{"compound": "α-cristobalite SiO₂(101) slab terminated by 2.4 Me3SiO and 2.4 OH groups per nm² of surface", "system": "surface Si atom (bonded to O and 2 C, and to F of the adsorbate; 1.5 Å below the adsorbate-free surface's top heavy atom) beside reacted F2 (split into F (on Si) and CH3F (with CH3 from the slab, with no bond to the surface)), 0.61 nm⁻² coverage", "method": "r2SCAN+rVV10", "remark": "one of several forms of this termination; other products may be lower", "internuclear distance of the silicon-oxygen bond [angstrom]": 1.65, "internuclear distance of the silicon-carbon bond [angstrom]": 1.85, "bond length between surface Si and adsorbate F [angstrom]": 1.60}